DFT results

When a single Sb adatom at an A step (with a square microfacet) of Ru(0001) is calculated with r2SCAN+rVV10 (remark: this method missed its lab check on barriers; the program warned about an electronic state; the slab's magnetism may be an artefact), the barrier for descending the step by exchange, from its upper edge is 0.841 eV and the Ehrlich-Schwoebel barrier by exchange (descent saddle less terrace saddle) is 0.764 eV.